{"formula": "Cs3ReO4", "sg": "I-42m", "case": "(100) surface, 16.8 Å film", "xc": "r²SCAN", "CBM depth below vacuum [eV]": 1.89}
{"formula": "Ba₂H₃I", "sg": "#164", "case": "(112̄0)-oriented surface, 11.1 Å film", "xc": "r²SCAN", "valence band maximum below the vacuum level [eV]": 3.85}
{"formula": "Mg₂SSe", "sg": "#59", "case": "(100)-oriented surface, 3.8 Å film", "xc": "LDA", "CBM depth below vacuum [eV]": 3.93}
{"formula": "CdZnGe₂O₆", "sg": "#15", "xc": "PBEsol", "Voigt–Reuss–Hill shear modulus [GPa]": 35.79, "isotropic Young's modulus in the Voigt–Reuss–Hill (VRH) scheme [GPa]": 93.95, "Poisson's ratio (Voigt–Reuss–Hill average)": 0.313, "polycrystalline P-wave velocity [km s⁻¹]": 4.966, "polycrystalline shear wave velocity [km s⁻¹]": 2.593}